amorphous HfO2/crystalline MoTaN2 interface / r²SCAN (remark: a learned potential made the glass; this method failed its lab check) / effective work function of the metal on the dielectric 4.833 eV
Pb3W on amorphous Al2O3 / r²SCAN (remark: a learned potential made the glass; this method failed a lab check: effective work function on HfO₂) / effective work function of the metal on the dielectric 4.105 eV
crystalline HfMoC2 on amorphous Al2O3 with 4.5 O/nm² between them / r²SCAN (remark: a learned potential made the glass; this method failed its lab check) / effective work function of the metal on the dielectric 4.041 eV
amorphous ZrO2/crystalline Ti3Nb interface, interfacial oxygen 4.5 nm⁻² / r²SCAN (remark: a learned potential made the glass; this method failed its lab check) / effective work function of the metal on the dielectric 3.536 eV
amorphous ZrO2/Mg3Zn interface / r²SCAN (remark: a learned potential made the glass; this method failed a lab check: effective work function on HfO₂) / effective work function of the metal on the dielectric 3.525 eV
amorphous ZrO2/NbSn interface / r²SCAN (remark: a learned potential made the glass; this method failed a lab check: effective work function on HfO₂) / effective work function of the metal on the dielectric 4.258 eV
amorphous HfO2/Ba3Ti interface / r²SCAN (remark: a learned potential made the glass; this method failed a lab check: effective work function on HfO₂) / effective work function of the metal on the dielectric 3.257 eV
crystalline PtV on amorphous Al2O3 / r²SCAN (remark: a learned potential made the glass; this method failed its lab check) / effective work function of the metal on the dielectric 4.717 eV